crystal	symmetry	functional	formation energy [eV per atom]
CsRb3Sr2Ca2As4	Fmm2	DFT (PBEsol)	-0.81